First-principles data

Ti₂GaNi₄Li₅O₁₂ in #5, (101) face by r²SCAN → E_vac − E_VBM 4.98 eV
SrThAsP in F-43m, (100) surface by r2SCAN+rVV10 → E_vac − E_VBM 4.06 eV